Calculated properties

[r2SCAN+rVV10] YLa3Sb4Te4 (P4mm): magnetic moment = 0.00 μB per atom
[GGA-PBEsol] Ni3As (I-4): elastic shear modulus = 45 GPa, elastic modulus = 126 GPa
[r2SCAN+rVV10] Se8S (C2): average volume per atom = 26.6 Å^3/atom
[r²SCAN] (010) In4AuSr surface (Cmcm): WF = 4.04 eV
[HSE] SnZnRu4Ta2 (I41/amd): magnetic moment = 0.00 μB per atom
[r²SCAN] Cs4SeCl2 (Cmmm): elastic shear modulus = 4 GPa, elastic modulus = 9 GPa
[r²SCAN] SnAl2Ga3La3O14 (P321): BTE-calculated LTC along the a axis at 300 K using r2SCAN = 1.10 W/m·K, b-axis κ_l at T = 300 K obtained by solving the BTE with the r²SCAN functional = 1.10 W/m·K, κ_L along c at 300 K (r2SCAN-BTE) = 1.79 W/m·K, Λ at κ_cum/κ_L = 0.5 (r2SCAN phonon BTE, 300 K) = 1.5 nm, average LTC at 300 K excluding isotope scattering, from r2SCAN Boltzmann transport calculations = 1.34 W/m·K, fractional four-phonon contribution to the inverse lifetime of heat-carrying phonons at 300 K from Boltzmann transport theory at the r2SCAN level = 21.0 %
[a fit to the RPA's screening (on r2SCAN's bands)] VLiO3 (Cc): inverse range of the dielectric screening = 1.24 Å⁻¹